{"formula": "Ta3Mo3Pt2", "sg": "R32", "xc": "PBEsol", "formation energy [eV/atom]": -0.32}
{"formula": "monoclinic SnPb2SiO8", "sg": "C2/m", "xc": "MS-PBEl", "remark": "doubtful: it includes the strain energy of another functional's geometry", "formation energy [eV/atom]": -1.27}
{"formula": "rhombohedral MoV2C2", "sg": "R-3m", "xc": "PET-MAD-S 1.6 (machine-learned potential)", "formation energy [eV/atom]": -0.38}
{"formula": "SrGeSSe", "sg": "P4/mmm", "xc": "PBEsol", "formation energy [eV/atom]": -1.06}
{"formula": "rhombohedral Cs3Ga3Sb2AsH3", "sg": "R3", "xc": "WC", "formation energy [eV/atom]": -0.34}
{"formula": "RhPt3", "sg": "Pmmm", "xc": "HSE06", "remark": "doubtful: it includes the strain energy of another functional's geometry", "formation energy [eV/atom]": -0.01}
{"formula": "orthorhombic NbMo2Al", "sg": "Ama2", "xc": "SCAN", "remark": "doubtful: it includes the strain energy of another functional's geometry", "formation energy [eV/atom]": -0.27}
{"formula": "rhombohedral Ga2B5N6P", "sg": "R3m", "xc": "rev-vdW-DF2", "remark": "doubtful: it includes the strain energy of another functional's geometry", "formation energy [eV/atom]": -0.56}
{"formula": "tetragonal Ir2PtNiAl2", "sg": "P4mm", "xc": "HSE06", "formation energy [eV/atom]": -0.68}
{"formula": "triclinic Cs3ZnF6", "sg": "P-1", "xc": "PET-MAD-S 1.6 (machine-learned potential)", "remark": "doubtful", "formation energy [eV/atom]": -2.63}
{"formula": "In4Al2PSb5", "sg": "P3m1", "xc": "revTPSS", "formation energy [eV/atom]": -0.02}
{"formula": "tetragonal Y4Ti4Si3Ge", "sg": "I4mm", "xc": "r2SCAN", "formation energy [eV/atom]": -0.75}
{"formula": "tetragonal LiIn2AsS2", "sg": "I-4m2", "xc": "GAM", "formation energy [eV/atom]": -0.55}
{"formula": "cubic NbNi3", "sg": "Pm-3n", "xc": "LAK", "remark": "doubtful: it includes the strain energy of another functional's geometry", "formation energy [eV/atom]": -0.05, "measured": "NbNi3 (δ): formation enthalpy -130 kJ/mol"}
{"formula": "HfMo2Si2C5", "sg": "P3m1", "xc": "HSE06", "formation energy [eV/atom]": 0.18}
{"formula": "tetragonal TiCuAl2", "sg": "P4/mmm", "xc": "mBEEF", "formation energy [eV/atom]": -0.43}
{"formula": "cubic MgRhSb", "sg": "F-43m", "xc": "RPA@r²SCAN", "formation energy [eV/atom]": -0.53}
{"formula": "hexagonal IrPdGe", "sg": "P-62m", "xc": "PBEsol", "formation energy [eV/atom]": -0.27}
{"formula": "Pb2SO", "sg": "Pmc21", "xc": "LDA", "remark": "doubtful: it includes the strain energy of another functional's geometry", "formation energy [eV/atom]": -0.76}
{"formula": "Ga3BN2P2", "sg": "P3m1", "xc": "HSE06", "formation energy [eV/atom]": -0.28}
{"formula": "Pb5S4Se", "sg": "I4/mmm", "xc": "HSE06", "formation energy [eV/atom]": -0.57}
{"formula": "rhombohedral ZnIn4Sb4S", "sg": "R3m", "xc": "r2SCAN", "formation energy [eV/atom]": -0.28}
{"formula": "BaMg2AgZn", "sg": "I4mm", "xc": "SOGGA", "formation energy [eV/atom]": -0.13}
{"formula": "AlIn2N3", "sg": "Imm2", "xc": "RPA@r²SCAN", "formation energy [eV/atom]": -0.52}